Simulation summary

We ran DFT (r2SCAN) on Mg5NiAg4 (space group No. 123) and found that its ε_2^inter(0.5 eV) is 60, its ε_2^inter(0.75 eV) is 30, its ε_2^inter(1 eV) is 13, its ε_2^inter(1.25 eV) is 10, its ε_2^inter(1.5 eV) is 11 and its ε_2^inter(2 eV) is 16.
When 119Sn Mössbauer spectroscopy of YCoSn (space group No. 189) is calculated with DFT (r2SCAN), the Sn isomer shift δ (vs. CaSnO3 or SnO2) is 1.64 mm/s.
We ran DFT (r2SCAN) on YNb2N4 (space group No. 63) and found that its bulk modulus B_0 is 255 GPa.
We ran DFT (r2SCAN) on InGeF5 (space group No. 71) and found that its m_e* along a is 0.60 m₀, its effective mass of electrons along the crystallographic b axis is 0.73 m₀ and its electron effective mass along c is 1.7 m₀.
We ran DFT (r2SCAN) on CaAu6Sb2 (space group No. 12) and found that its spectral width of the hyperbolic regime is 0.00 eV and its mean imaginary part of the interband dielectric function from 800 to 2500 nm is 39.
When Ba2Cu3O6 (space group No. 10) is calculated with DFT (r2SCAN), the cell volume per atom is 15.7 Å3/atom.
When SrMg2Ir4Si4 (space group I-42m) is calculated with DFT (r2SCAN) (remark: metallic, and in good metals electrons carry most of the heat), the bulk/shear modulus ratio is 2.34, the longitudinal speed of sound is 5.23 km s⁻¹, the transverse sound velocity is 2.73 km s⁻¹, the Debye sound velocity v_D is 3.05 km s⁻¹, the θ_D is 348 K and the minimum lattice thermal conductivity is 0.87 W m-1 K-1.
We ran DFT (r2SCAN) on BaAg3In2 (space group No. 63) and found that its Ba 5d partial density of states at the Fermi level per eV per Ba atom is 0.91, its Ag 4d partial density of states at the Fermi level per eV per Ag atom is 0.058, its In 5s partial density of states at the Fermi level per eV per In atom is 0.073 and its In 5p partial density of states at the Fermi level per eV per In atom is 0.62.
When Ni5SbTe2 (space group I4/mmm) is calculated with r2SCAN+rVV10, the ε_2^inter(0.5 eV) is 28, the ε_2^inter(0.75 eV) is 35, the ε_2^inter(1 eV) is 29, the ε_2^inter(1.25 eV) is 30, the ε_2^inter(1.5 eV) is 29 and the ε_2^inter(2 eV) is 15.
We ran DFT (r2SCAN) on Ra2AlCmO5 (space group No. 11) and found that its electron effective mass at 5° from [101] is 0.29 m₀, its effective mass of electrons along the crystallographic b axis is 0.42 m₀ and its electron effective mass at 4° from [10−1] is 0.48 m₀.
When HfCuGa (space group No. 187) is calculated with DFT (r2SCAN), the ⟨V_Bader⟩(Hf) is 14.6 Å3, the ⟨V_Bader⟩(Cu) is 15.9 Å3 and the ⟨V_Bader⟩(Ga) is 17.7 Å3.
When Ba2Zn4Ga (space group No. 11) is calculated with DFT (r2SCAN), the electron occupation of the 4p subshell per gallium atom is 3.5 and the band center ε_4p − E_F of occupied Ga states is -1.74 eV.